| formula | system | theory | remark | energy relative to the polar Pca21 film [meV per formula unit] |
|---|---|---|---|---|
| Gd-doped antipolar orthorhombic Pbca ZrO2 with 12.5% Gd on the cation sites and 3.12% charge-compensating O vacancies on the O sites | coherent with the (111) plane of the polar phase at 0% biaxial strain, in its own most stable orientation, one SQS supercell (Zr28Gd4O62) | HSE06 on r2SCAN+rVV10 geometries | not checked against measurements; a more distorted form of the stress-free polar phase is lower | -12.2 |
| Pca2₁ Hf0.5Zr0.5O2 with Y on 6.25% and Ta on 6.25% of the cation sites | coherent with the (001) plane of the polar phase at +2% biaxial strain, in its own most stable orientation, one SQS supercell (Hf14Zr14Y2Ta2O64) | GGA-PBEsol | not checked against measurements | -10.7 |